When Hf₃PtCu₂ (P3̄m1) is calculated with DFT-r2SCAN, the 5d orbital population per Hf atom (occupied states) is 3.1, the occupied Hf 5d band centre relative to E_F is -2.67 eV, the 5d orbital population per Pt atom (occupied states) is 8.8, the occupied Pt 5d band centre relative to E_F is -4.60 eV, the 3d orbital population per Cu atom (occupied states) is 9.6 and the occupied Cu 3d band centre relative to E_F is -3.53 eV.
We ran DFT-r2SCAN on Ti₆C₄Bi (Cmcm) and found that its 3d orbital population per Ti atom (occupied states) is 2.8, its occupied Ti 3d band centre relative to E_F is -2.72 eV, its 2p orbital population per C atom (occupied states) is 3.4, its occupied C 2p band centre relative to E_F is -3.37 eV, its 6s orbital population per Bi atom (occupied states) is 1.6 and its occupied Bi 6s band centre relative to E_F is -12.31 eV.
When VRu₆Ga₅ (Immm) is calculated with DFT-r2SCAN, the 4p orbital population per Ga atom (occupied states) is 2.1 and the occupied Ga 4p band centre relative to E_F is -3.88 eV.
We ran r2SCAN+rVV10 on Ba₄Pd₂Bi₅ (P2/m) and found that its 6p orbital population per Bi atom (occupied states) is 3.9 and its occupied Bi 6p band centre relative to E_F is -2.17 eV.
We ran DFT-r2SCAN on NbV₂S (Cmcm) and found that its 4d orbital population per Nb atom (occupied states) is 4.4, its occupied Nb 4d band centre relative to E_F is -2.64 eV, its 3d orbital population per V atom (occupied states) is 4.1, its occupied V 3d band centre relative to E_F is -2.11 eV, its 3p orbital population per S atom (occupied states) is 4.3 and its occupied S 3p band centre relative to E_F is -7.30 eV.
We ran DFT-r2SCAN on LuPtGa (Pnma) and found that its 4s orbital population per Ga atom (occupied states) is 1.1, its occupied Ga 4s band centre relative to E_F is -7.01 eV, its 4p orbital population per Ga atom (occupied states) is 2.4 and its occupied Ga 4p band centre relative to E_F is -3.19 eV.
We ran DFT-r2SCAN on ordered CoGa₀.₅Al₀.₅ (P4/mmm) and found that its 3p orbital population per Al atom (occupied states) is 2.3 and its occupied Al 3p band centre relative to E_F is -4.40 eV.
When ZrTe2S6 (C2/m) is calculated with r2SCAN+rVV10, the 4d orbital population per Zr atom (occupied states) is 2.6, the 5s orbital population per Te atom (occupied states) is 2.0, the tellurium 5s band centre (filled states only, valence band top at zero) is -11.32 eV, the 5p orbital population per Te atom (occupied states) is 3.0, the 3p orbital population per S atom (occupied states) is 4.5 and the sulfur 3p band centre (filled states only, valence band top at zero) is -2.69 eV.
We ran DFT-r2SCAN on Cr2IrPt (Pmm2) and found that its 3d orbital population per Cr atom (occupied states) is 4.9, its occupied Cr 3d band centre relative to E_F is -2.15 eV, its 5d orbital population per Ir atom (occupied states) is 8.0, its occupied Ir 5d band centre relative to E_F is -3.13 eV, its 5d orbital population per Pt atom (occupied states) is 8.9 and its occupied Pt 5d band centre relative to E_F is -4.21 eV.
We ran r2SCAN+rVV10 on C₃H₈ON₂ (P2₁2₁2) and found that its 2p orbital population per N atom (occupied states) is 3.8 and its nitrogen 2p band centre (filled states only, valence band top at zero) is -4.83 eV.
When NiCr₂Te₆ (P3̄1m) is calculated with r2SCAN+rVV10, the 5p orbital population per Te atom (occupied states) is 4.3 and the occupied Te 5p band centre relative to E_F is -2.81 eV.
When LaPt₂Ga (Pnma) is calculated with DFT-r2SCAN, the 5d orbital population per La atom (occupied states) is 1.9, the occupied La 5d band centre relative to E_F is -3.16 eV, the 4f orbital population per La atom (occupied states) is 0.2, the occupied La 4f band centre relative to E_F is -2.42 eV, the 5d orbital population per Pt atom (occupied states) is 9.0 and the occupied Pt 5d band centre relative to E_F is -3.43 eV.